DFT results

formula  symmetry  theory  remark  result  lab value
K2Na4Be2O5  P4_2/mnm  DFT-HSE06  -  optical permittivity ε_opt 2.52; n 1.59; double refraction 0.000; reflectivity below the band gap 0.052; electronic polarizability 14.0 Å³ per formula unit  -
gamma-NaAlO2  -  DFT-r2SCAN  -  optical permittivity ε_opt 2.48; ionic contribution to the dielectric constant 3.55; n 1.57; double refraction 0.015; reflectivity below the band gap 0.050; electronic polarizability 3.92 Å³ per formula unit  NaAlO2 (Pna21): refractive index = 1.566 (at 589 nm)
BaGd2S4  Pnma  DFT-HSE06  -  optical permittivity ε_opt 5.41; n 2.33; double refraction 0.065; reflectivity below the band gap 0.159; electronic polarizability 25.9 Å³ per formula unit  -
Ru2AsP3  Pm  DFT-HSE06  -  optical permittivity ε_opt 15.6; n 3.94; double refraction 0.321; reflectivity below the band gap 0.355; electronic polarizability 18.0 Å³ per formula unit  -
Gd3ONTe2  Pnma  r²SCAN and PBEsol  -  optical permittivity ε_opt 9.12; ionic contribution to the dielectric constant 11.7; n 3.02; double refraction 0.231; reflectivity below the band gap 0.253; electronic polarizability 29.3 Å³ per formula unit  -
SrTi3(BO3)4  C2  DFT-HSE06  -  optical permittivity ε_opt 3.81; n 1.95; double refraction 0.089; reflectivity below the band gap 0.104; electronic polarizability 24.2 Å³ per formula unit  -
Sr2YCu2MnO7  Ima2  r²SCAN+U and PBEsol+U  -  optical permittivity ε_opt 6.41; ionic contribution to the dielectric constant 11.4; n 2.53; double refraction 0.444; reflectivity below the band gap 0.188; electronic polarizability 25.8 Å³ per formula unit  -
Zn2SiO4 phase III  -  DFT-HSE06  -  optical permittivity ε_opt 2.86; n 1.69; double refraction 0.014; reflectivity below the band gap 0.066; electronic polarizability 7.91 Å³ per formula unit  Zn2SiO4 (rhombohedral, R-3): size of the birefringence = 0.02; Zn2SiO4 (willemite): refractive index = 1.691 (natural mineral)
Sr2Cu(AsO4)2  C2/m  DFT-HSE06  -  optical permittivity ε_opt 2.82; n 1.68; double refraction 0.075; reflectivity below the band gap 0.064; electronic polarizability 18.0 Å³ per formula unit  -
orthorhombic BiNbO4  -  DFT-r2SCAN  -  optical permittivity ε_opt 5.55; n 2.36; double refraction 0.081; reflectivity below the band gap 0.163; electronic polarizability 12.1 Å³ per formula unit; highest longitudinal-optic (LO) polar mode frequency 789 cm-1  -
LaCrO4(OH)  P21/c  DFT-HSE06  -  optical permittivity ε_opt 3.65; n 1.91; double refraction 0.033; reflectivity below the band gap 0.098; electronic polarizability 11.7 Å³ per formula unit  -
Mg3HgTe4  P-43m  r²SCAN and r²SCAN+rVV10  -  optical permittivity ε_opt 6.30; ionic contribution to the dielectric constant 3.69; n 2.51; double refraction 0.000; reflectivity below the band gap 0.185; electronic polarizability 41.1 Å³ per formula unit  -
EuSnF7  P21  r²SCAN and HSE06  -  optical permittivity ε_opt 2.13; ionic contribution to the dielectric constant 4.52; n 1.46; double refraction 0.012; reflectivity below the band gap 0.035; electronic polarizability 9.15 Å³ per formula unit  -
NaPO3NH3  P6_3  DFT-r2SCAN  -  optical permittivity ε_opt 2.41; ionic contribution to the dielectric constant 2.80; n 1.55; double refraction 0.035; reflectivity below the band gap 0.047; electronic polarizability 6.54 Å³ per formula unit  -
CsHoCoSe3  Cmcm  r²SCAN+rVV10 and PBEsol+U  -  optical permittivity ε_opt 6.82; ionic contribution to the dielectric constant 6.14; n 2.61; double refraction 0.651; reflectivity below the band gap 0.199; electronic polarizability 27.3 Å³ per formula unit  -
CuGa5S8  C2  DFT-HSE06  -  optical permittivity ε_opt 5.69; n 2.38; double refraction 0.015; reflectivity below the band gap 0.167; electronic polarizability 42.1 Å³ per formula unit  -
LaGaSe2  Pm  DFT-HSE06  -  optical permittivity ε_opt 11.3; n 3.36; double refraction 0.413; reflectivity below the band gap 0.294; electronic polarizability 18.2 Å³ per formula unit  -
CaVSiO5  C2/c  DFT-HSE06  -  optical permittivity ε_opt 4.14; n 2.03; double refraction 0.331; reflectivity below the band gap 0.116; electronic polarizability 11.0 Å³ per formula unit  -
norbergite-type Fe3BO6  -  DFT-HSE06  -  optical permittivity ε_opt 5.00; n 2.24; double refraction 0.100; reflectivity below the band gap 0.146; electronic polarizability 13.1 Å³ per formula unit  -
Ca3AlAs3  Pnma  DFT-HSE06  -  optical permittivity ε_opt 8.20; n 2.86; double refraction 0.077; reflectivity below the band gap 0.233; electronic polarizability 29.0 Å³ per formula unit  -
MgAu2F8  P2_1/c  DFT-HSE06  -  optical permittivity ε_opt 2.45; n 1.56; double refraction 0.177; reflectivity below the band gap 0.048; electronic polarizability 11.9 Å³ per formula unit  -
InPS4  I-4  DFT-r2SCAN  -  optical permittivity ε_opt 5.11; ionic contribution to the dielectric constant 3.37; n 2.26; double refraction 0.057; reflectivity below the band gap 0.150; electronic polarizability 20.7 Å³ per formula unit  refractive index = 2.3963 (at 546 nm, in the basal plane)
CaV3O8  C2/m  DFT-HSE06  -  optical permittivity ε_opt 4.25; n 2.06; double refraction 0.205; reflectivity below the band gap 0.120; electronic polarizability 19.8 Å³ per formula unit  -
Ca2VO4  I-42d  r²SCAN+U and HSE06  -  optical permittivity ε_opt 3.17; ionic contribution to the dielectric constant 5.94; n 1.78; double refraction 0.081; reflectivity below the band gap 0.079; electronic polarizability 10.4 Å³ per formula unit  -
Ga8O5(BO4)(BO3)3  Cm  DFT-HSE06  -  optical permittivity ε_opt 2.90; n 1.70; double refraction 0.066; reflectivity below the band gap 0.068; electronic polarizability 31.4 Å³ per formula unit  -
C18H6Mg3O12  R-3  DFT-HSE06  -  optical permittivity ε_opt 3.00; n 1.73; double refraction 0.350; reflectivity below the band gap 0.072; electronic polarizability 35.5 Å³ per formula unit  -
Ba3B2N4  P2_12_12_1  DFT-HSE06  -  optical permittivity ε_opt 4.01; n 2.00; double refraction 0.128; reflectivity below the band gap 0.111; electronic polarizability 20.8 Å³ per formula unit  -
Ag2SnSe2S  Cmc2_1  r²SCAN and r²SCAN+rVV10  -  optical permittivity ε_opt 9.41; ionic contribution to the dielectric constant 2.95; n 3.07; double refraction 0.240; reflectivity below the band gap 0.258; electronic polarizability 27.5 Å³ per formula unit  -
Bi2MoO6  Pbca  DFT-r2SCAN  has imaginary modes  optical permittivity ε_opt 7.98; n 2.83; double refraction 0.251; reflectivity below the band gap 0.228; electronic polarizability 20.0 Å³ per formula unit; highest longitudinal-optic (LO) polar mode frequency 762 cm-1  -
CuGaSeS  Cc  DFT-HSE06  -  optical permittivity ε_opt 7.08; n 2.66; double refraction 0.036; reflectivity below the band gap 0.206; electronic polarizability 12.9 Å³ per formula unit  -
SrB4S7  Pmn21  DFT-HSE06  -  optical permittivity ε_opt 5.66; n 2.38; double refraction 0.033; reflectivity below the band gap 0.167; electronic polarizability 28.2 Å³ per formula unit  -
O3-type NaCrS2  R-3m  r²SCAN and HSE06  -  optical permittivity ε_opt 6.25; ionic contribution to the dielectric constant 4.15; n 2.50; double refraction 0.568; reflectivity below the band gap 0.184; electronic polarizability 10.9 Å³ per formula unit  -